Simulation summary

Task: estimate the PET-OMAD-S (machine-learned potential) result for ordered Cd0.4Zn0.6S0.6Te0.4 [R3m].
Answer: bulk modulus 55 GPa

Q: What does EAM (force field) give for ZrFe4Au [F-43m]?
A: The bulk modulus is 208 GPa.

Q: What does PET-OMAD-S (machine-learned potential) give for Ti2MoPd3Ge3 [Amm2]?
A: The bulk modulus is 172 GPa.

Task: estimate the MACE-MPA-0 (machine-learned potential) result for PtPdCu6 [P4/mmm].
Answer: bulk modulus 147 GPa